When interstitial H in Co in Fm-3m (108-site supercell) is calculated with DFT-r2SCAN, the Bader charge of H is -0.33 e, the shortest H-Co distance is 1.80 Å, the coordination number of H is 6, the relaxation volume is 2.3 Å³ and the isotropic value of the elastic dipole tensor is 3.0 eV.
When H_O (one H on an O site) in amorphous In-Ga-Sn oxide with In:Ga:Sn = 4:1:1 (H bound to a pair of In atoms at distances of 1.87 and 2.04 Å, q = 0, no O closer to H than the one at 2.68 Å) is calculated with DFT-r2SCAN (remark: a learned potential made the glass), the Bader charge of H is -0.46 e.
We ran DFT-r2SCAN on interstitial H (H_i) diffusion in CoSi in P2_13 (at the highest-energy saddle point for 3D diffusion, H coordinated by 1 Co and 2 Si) and found that its Bader charge of H is -0.57 e and its Bader volume of H is 3.5 Å³.